Within PBEsol on HSE06 geometries, the Fe_Si defect in beta-Si3N4 (space group P6_3/m, no. 176) (charge -2, spin 2, about Cs symmetry, nucleus: N with 2 Si at 1.66 Å and 1 Fe at 1.97 Å, 1.97 Å from the atom with the most spin) (remark: the sign means little, as η is near 1) is found to have a quadrupole coupling eQVzz/h of ¹⁴N of -1.41 MHz.